Within PBEsol, the (010) surface of CaF2 in Pnma (5.3 Å film) is found to have a valence band maximum below the vacuum level of 8.45 eV. In the lab, CaF2 (Fm-3m) shows an ionisation energy of 11.96 eV (printed as work function, counted from valence band top).

The (100) surface of TaMoC2 in Imm2 (7.4 Å film) was studied in PET-OMAD-S (machine-learned potential), where its surface formation energy equals 3.19 J/m².

Within PET-MAD-S 1.6 (machine-learned potential), In₂CuS₄ in Fd-3m is found to have an E_f of -0.61 eV per atom.

Within PBE, Hf2GeSi3N8 in Pm is found to have a V/N of 12.8 Å^3/atom.

Within PBE0@PBE, B1 ZnO is found to have a theoretical electronic band gap of 3.19 eV. Experiment gives ZnO (phase not stated) a band gap of 3.37 eV (direct, bulk, approximate).

A freestanding sheet of SnNbS₄ in P2/m (3-layer stack) was studied in PBE+D3(BJ), where its work function Φ equals 5.72 eV.

Within r2SCAN, Co3Ni2Si10 in C2/m is found to have an average DOS within approximately ±0.4 eV of the Fermi level of 0.205 states/eV per atom.

Within PBE, epsilon-FeSi is found to have a theoretical E_gap (HOMO-LUMO) of 0.151 eV.

A neutral Be vacancy (3-fold site) in BaBe3O4 in P-62c (64-atom cell) was studied in PBE0@PBE, where its theoretical widest band gap in the vicinity of the Fermi level equals 4.204 eV, its theoretical E_gap (HOMO-LUMO) equals 2.193 eV, its net spin magnetisation per cell equals 2 μ_B and its largest on-site spin moment equals 0.294 μ_B.

Within HSE06@PBE, the (11-20) surface of wurtzite AlSb (d_slab = 10.9 Å) is found to have a valence band maximum below the vacuum level of 5.28 eV. In experiments on AlSb (phase not stated), the ionisation energy is 5.22 eV (photothreshold).

Within PBE, HfSO₅ in Pnma is found to have a V/N of 16.0 Å^3/atom.

Within PBE+D3(BJ), Cd-site Au in wurtzite CdS (site fraction 1/18) (remark: doubtful: it includes the strain energy of another functional's geometry) is found to have a substitutional energy of 2.49 eV.